Computed values

At the MS-PBEl level, tetragonal Zr4Ag (I4/mmm, No. 139) shows an electronic density of states near the Fermi level (within about 0.2 eV) of 0.834 states/eV per atom. According to MACE-MPA-0 (machine-learned potential), Cd substituting for Pd (site 1 of 3) in Pd2Au3Cu (C2/m) (1 in 12) has a substitution energy of -0.56 eV. At the PBEsol level, a sheet of Hf3Zr2Se10 shows a conduction band minimum below the vacuum level of 5.13 eV. At the r2SCAN level, a neutral native bismuth interstitial in monoclinic Bi2InSe4I (C2/m, No. 12) (24-atom supercell) shows a maximum atomic displacement in the host lattice of 1.639 Å. At the r2SCAN level, the (100) surface of Ag2TeS (Cmc21) (8.9 Å film) shows an average nearest-neighbor distance of 2.489 Å, a slab thickness between the outermost nuclei of 7.551 Å and a shortest interatomic distance d_min of 2.404 Å. According to LDA, a substitutional lead impurity at the aluminum site in orthorhombic ScIn2Al2N5 (Imm2, No. 44) (on 1 of 10 sublattice sites) (remark: doubtful: it includes the strain energy of another functional's geometry) has a substitution energy of 5.22 eV. According to r2SCAN+SOC, a substitutional arsenic impurity at the antimony site in hexagonal Ti10Al3Sb3 (P-62m, No. 189) (on 1 of 6 sublattice sites) has an electronic density of states near the Fermi level (within about 0.4 eV) of 0.766 states/eV per atom. At the HSEsol level, orthorhombic Ba2Au2Sn (Immm, No. 71) shows a calculated E_gap of 0.00 eV.